| crystal | space group | method | result |
|---|---|---|---|
| Rb2GeBr6 | Fm-3m | a learned potential, harmonic, on a structure that the potential relaxed and DFT didn't | lowest zone-center optical phonon frequency (MLIP, imaginary shown as negative) 25 cm⁻¹; ML-potential frequency of the top Gamma-point phonon excluding the LO shift 238 cm⁻¹; lowest vibrational wavenumber among modes that double the unit cell (machine-learned force field, negative when imaginary) 26 cm⁻¹; frequency of the most unstable phonon mode with a machine-learned interatomic potential (negative, or 0 if all modes are stable) 0 cm⁻¹; phonon ω<sub>max</sub> (MLIP) 267 cm⁻¹; average phonon frequency from a machine-learning interatomic potential 106 cm⁻¹ |
| Au<sub>2</sub>ICl<sub>3</sub> | P3<sub>1</sub>12, No. 151 | PET-MAD, harmonic (on a structure that the potential relaxed and DFT didn't) | lowest zone-center optical phonon frequency (MLIP, imaginary shown as negative) 16 cm⁻¹; ML-potential frequency of the top Gamma-point phonon excluding the LO shift 346 cm⁻¹; lowest vibrational wavenumber among modes that double the unit cell (machine-learned force field, negative when imaginary) 9 cm⁻¹; frequency of the most unstable phonon mode with a machine-learned interatomic potential (negative, or 0 if all modes are stable) 0 cm⁻¹; phonon ω<sub>max</sub> (MLIP) 346 cm⁻¹; average phonon frequency from a machine-learning interatomic potential 129 cm⁻¹ |
| LiScTiO<sub>4</sub> | Imma, No. 74 | a learned potential, harmonic, on a structure that the potential relaxed and DFT didn't | lowest zone-center optical phonon frequency (MLIP, imaginary shown as negative) -96 cm⁻¹; ML-potential frequency of the top Gamma-point phonon excluding the LO shift 650 cm⁻¹; lowest vibrational wavenumber among modes that double the unit cell (machine-learned force field, negative when imaginary) -85 cm⁻¹; frequency of the most unstable phonon mode with a machine-learned interatomic potential (negative, or 0 if all modes are stable) -96 cm⁻¹; phonon ω<sub>max</sub> (MLIP) 782 cm⁻¹ |
| PH<sub>4</sub>Cl | F-43m, No. 216 | a learned potential, harmonic, on a structure that the potential relaxed and DFT didn't | lowest zone-center optical phonon frequency (MLIP, imaginary shown as negative) 158 cm⁻¹; ML-potential frequency of the top Gamma-point phonon excluding the LO shift 2664 cm⁻¹; lowest vibrational wavenumber among modes that double the unit cell (machine-learned force field, negative when imaginary) 32 cm⁻¹; frequency of the most unstable phonon mode with a machine-learned interatomic potential (negative, or 0 if all modes are stable) 0 cm⁻¹; phonon ω<sub>max</sub> (MLIP) 2668 cm⁻¹; average phonon frequency from a machine-learning interatomic potential 973 cm⁻¹ |
| MnC₃Se | P-3m1 | PET-OMat, harmonic (on a structure that the potential relaxed and DFT didn't) | lowest zone-center optical phonon frequency (MLIP, imaginary shown as negative) 48 cm⁻¹; ML-potential frequency of the top Gamma-point phonon excluding the LO shift 1550 cm⁻¹; lowest vibrational wavenumber among modes that double the unit cell (machine-learned force field, negative when imaginary) 23 cm⁻¹; frequency of the most unstable phonon mode with a machine-learned interatomic potential (negative, or 0 if all modes are stable) 0 cm⁻¹; phonon ω<sub>max</sub> (MLIP) 1602 cm⁻¹; average phonon frequency from a machine-learning interatomic potential 608 cm⁻¹ |
| LiLaO | P4/nmm | PET-MAD, harmonic (on a structure that the potential relaxed and DFT didn't) | lowest zone-center optical phonon frequency (MLIP, imaginary shown as negative) 77 cm⁻¹; ML-potential frequency of the top Gamma-point phonon excluding the LO shift 412 cm⁻¹; lowest vibrational wavenumber among modes that double the unit cell (machine-learned force field, negative when imaginary) 37 cm⁻¹; frequency of the most unstable phonon mode with a machine-learned interatomic potential (negative, or 0 if all modes are stable) 0 cm⁻¹; phonon ω<sub>max</sub> (MLIP) 416 cm⁻¹; average phonon frequency from a machine-learning interatomic potential 234 cm⁻¹ |
| Fe<sub>7</sub>O<sub>10</sub> | P-1, No. 2 | PET-OMat, harmonic, on a structure that the potential relaxed and DFT didn't | lowest zone-center optical phonon frequency (MLIP, imaginary shown as negative) 128 cm⁻¹; ML-potential frequency of the top Gamma-point phonon excluding the LO shift 623 cm⁻¹; lowest vibrational wavenumber among modes that double the unit cell (machine-learned force field, negative when imaginary) 71 cm⁻¹; frequency of the most unstable phonon mode with a machine-learned interatomic potential (negative, or 0 if all modes are stable) 0 cm⁻¹; phonon ω<sub>max</sub> (MLIP) 647 cm⁻¹; average phonon frequency from a machine-learning interatomic potential 338 cm⁻¹ |
| KBe<sub>2</sub>CN<sub>3</sub> | Cmcm, No. 63 | PET-MAD, harmonic (on a structure that the potential relaxed and DFT didn't) | lowest zone-center optical phonon frequency (MLIP, imaginary shown as negative) 33 cm⁻¹; ML-potential frequency of the top Gamma-point phonon excluding the LO shift 1280 cm⁻¹; lowest vibrational wavenumber among modes that double the unit cell (machine-learned force field, negative when imaginary) 15 cm⁻¹; frequency of the most unstable phonon mode with a machine-learned interatomic potential (negative, or 0 if all modes are stable) 0 cm⁻¹; phonon ω<sub>max</sub> (MLIP) 1418 cm⁻¹; average phonon frequency from a machine-learning interatomic potential 649 cm⁻¹ |